Simulation summary

Q: What does PBE give for cubic BeIr$_2$Li in Fm-3m?
A: The magnetic moment is 0.00 μ_B/atom.

Task: estimate the r2SCAN, from the Fermi surface result for cubic GaAu$_2$Mg in Fm-3m.
Answer: mean free-carrier plasma frequency ω$_{pl}$ 7.88 eV

Task: estimate the r2SCAN result for AcGaO in Cmcm.
Answer: density ρ 7.35 g/cm^3, ΔE vs. competing phases 52 meV/atom, E$_{coh}$ 5.30 eV atom⁻¹ and N(E$_F$) 0.24 per eV per atom

Q: What does r2SCAN give for triclinic Sn$_4$In$_3$P$_3$Se$_4$ in P1?
A: The magnetic moment is 0.00 μ_B/atom.